Co2RuPd (P21/m)
functional: r2SCAN meta-GGA
computed bandgap energy: 0.00 eV

Zn5Mn2Sb (I4mm)
functional: DFT (PBEsol)
remark: not the ground state
computed bandgap energy: 0.00 eV

MoS2 (P-6m2), at 2 GPa
functional: DSH
computed bandgap energy: 1.43 eV

CoNi4Si10 (C2/m)
functional: r2SCAN meta-GGA
computed bandgap energy: 0.00 eV